With HSE06-D3(BJ)//r2SCAN+rVV10, we obtain for the ligand transfer F* + AlCl3 → Cl* + AlFCl2, which hands Cl to a top Ga atom (originally bonded to 5 F) on GaF$_3$(01$\bar{1}$2) slab at its fivefold-coordinated site (2.01 nm² cell) (remark: r2SCAN+rVV10 missed its lab check on barriers; no saddle was found; the ligand ends on another atom) an intrinsic barrier from the adsorbed state of 1.86 eV.

With HSE06 on r2SCAN geometries, we obtain for a Zn atom (bonded to 4 O at 1.92 to 2.10 Å) in amorphous In-Ga-Zn-O (In:Ga:Zn = 2:1:1) (defect-free, quenched sample 8) (remark: such values missed their lab check; a learned potential made the glass) a ⁶⁷Zn quadrupolar coupling constant C_Q of 27.2 MHz.

Calculations on a free-standing (100) film of 7 cation layers cut from rock salt (Fm-3m) MgO (3×3 cell, bare, doped with 1 Be for Mg per 79 Å² cell, dopants in the middle layers) with PBEsol on r2SCAN+rVV10 geometries (remark: not checked against measurements) yield a solution energy (taking up wurtzite BeO and giving off rock-salt MgO) of 1.647 eV per Be and a size of the change in the vacuum-level discontinuity caused by doping of 0.30 eV.

Calculations on a Ga atom (bonded to 4 O; 2.93 Å from the defect) at an O vacancy (charge +2; the missing O was bonded to 2 Ga and 1 Zn; nearest metals Zn at 2.2 Å, Ga at 2.4 Å, Ga at 2.9 Å, Zn at 3.3 Å and Ga at 3.3 Å) in amorphous Ga-Zn oxide (Ga:Zn = 5:1) with r²SCAN (remark: not checked against measurements; a learned potential made the glass; includes a lasting rearrangement of the glass; without the cell's charged background, about 0.2 eV higher per unit of positive charge; with the core hole its sign may differ) yield a Ga 1s BE shift (initial state only) vs. mean Ga BE of the defect-free film of -0.05 eV and a Ga 1s binding energy shift in the initial-state approximation, relative to the same atom without the defect of 0.07 eV.

With r2SCAN+rVV10, we obtain for silver replacing hafnium (Ag$_\text{Hf}$) in 1T-HfS$_2$ [No. 164] (remark: the spin is unsure; a lower state may be missing) a N$_{unpaired}$ (q = -2) of 1, a N$_{unpaired}$ (q = -3) of 0.0 and a local magnetic moment on the Ag atom in charge state -2, within its PAW sphere of 0.23 Bohr magnetons.

With RPBE//rev-vdW-DF2, we obtain for CH3CH2NH2 adsorbed on Co/Si-terminated CoSi2(110) (remark: the same calculation in rev-vdW-DF2 missed its lab check) a ΔE$_{ads}$ (negative for stable adsorption) of -0.56 eV and a ΔE$_f$ (vs. CH$_4$(g), NH$_3$(g), H$_2$(g)) of 1.29 eV.

Calculations on the band of the O-H stretch of OH bonded to two Zr (4 modes per cell) on hydroxylated monoclinic ZrO2(001), with 7.5 bridging OH per nm² (1.1 nm² cell) with rev-vdW-DF2 (remark: not checked against measurements) yield an I$_{IR}$ per cell (E ⊥ surface) of 41 km/mol.

With RPBE//rev-vdW-DF2, we obtain for the reaction MoCl$_5$* + H* → MoCl$_4$* + HCl* on Si-terminated Mo$_3$Si(110) precovered with 14.8 H per nm² (1.35 nm² cell) (remark: the layer rearranges into a higher form than its reference, and a lower one may exist; only an estimate, as no saddle converged) an E$_{act}$ vs. separately adsorbed reactants of 1.21 eV.

With RPBE//r2SCAN+rVV10, we obtain for the reaction SH* → S* + H* (decomposition of an adsorbed fragment; the group's H moves to a surface As atom that is bonded to its site) at two bonded surface atoms (Ga-SH and As-H) on GaAs (110) surface, otherwise clean (1.35 nm² cell) (remark: r2SCAN+rVV10 missed its lab check on barriers) a forward reaction barrier, E$_a$,fwd of 1.87 eV and a backward reaction barrier of 0.67 eV.

Calculations on transition state 2 of the aqueous-phase Si(OH)$_2$F-OSi(OH)$_3$ + HF reaction (Si–O scission, cluster model of SiO$_2$) (1 further explicit water, etchant at 1 mol/L, associative path; at this point: H transfer) with ωB97M-V/SMD//B3LYP-D4 yield a Wiberg bond index of the Si–O bond to the leaving group of 0.66, a partial charge on the central Si from IAO population analysis of 1.98 e and a leaving-oxygen IAO charge of -1.03 e.

Calculations on a Zn atom (bonded to 5 O; 2.33 Å from the defect) at interstitial H (charge +1; as a hydroxyl; nearest metals Zn at 2.2 Å, Zn at 2.3 Å, Zn at 2.5 Å, Zn at 2.8 Å and Zn at 2.9 Å) in amorphous In-Zn oxide (In:Zn = 1:5) with r²SCAN (remark: such values missed their lab check; a learned potential made the glass) yield a ⁶⁷Zn quadrupolar coupling constant C_Q of 22.2 MHz and a η$_Q$ of 0.13.

Calculations on tetragonal SiO$_2$ [No. 136] (rutile-type structure, in tension along [001], other stresses relaxed) with r²SCAN yield a true stress at 15% elongation of 58.3 GPa.